Simulation summary

[sX-LDA] CaMgYTaO6 (space group F-43m): calculated lowest direct bandgap = 4.499 eV
[mBJ] C10H22MnN4O16P4 (space group P-1), pressurized to 5 GPa: highest spin magnetic moment among all atomic sites = 4.580 μB
[PET-OMat-S (machine-learned potential)] Ba2Sc2O5 (space group Pbam), at 2 GPa: cell volume per atom = 16 Å3/atom
[DFT (PBEsol)] HgWO4 (space group C2/c) (remark: doubtful: two programs disagree under PBEsol): relative total energy (I41/a phase taken as zero) = -40.54 meV/atom
[mBEEF] NaRhF6 (space group R-3): net magnetization = 0.2 μB/atom
[r2SCAN meta-GGA] FePdNi (space group C2/m): compression modulus = 187 GPa
[DFT-LDA] CaAl2Bi2 (space group P63/mmc): enthalpy of formation = -0.2 eV atom⁻¹
[MACE-MPA-0 (machine-learned potential)] Mg5SnSTeSe4 (space group Cm): cell volume per atom = 23 Å3/atom